Crystal, Case, Theory, Remark, Result
a-InGaZnO4, "reaction In-O + NH3 → In-NH2 + H-O of one molecule with one In-O bond, at a 2.14 Å In–O bond taken as representative, attacked In coordinated to 6 O, leaving O to 1 Ga and 2 In at angles of 120° and 131° to the bond, FS", r2SCAN+rVV10, a learned potential made the glass; other bonds change too, Bader charge of the attacked In 1.88 e; Bader charge of the leaving O -1.32 e; Bader charge of the molecule's N -1.31 e; Bader charge of the transferred H 0.61 e
a-In2O3, "reaction In-O + HCl → In-Cl + H-O of one molecule with one In-O bond, at one 2.02 Å bond picked for a low product, with the attacked In bonded to 5 O, and the leaving O to 3 In at angles of 91° and 119° to the bond, before the molecule comes", r2SCAN+rVV10, a learned potential made the glass, Bader charge of the attacked In 1.89 e; Bader charge of the leaving O -1.24 e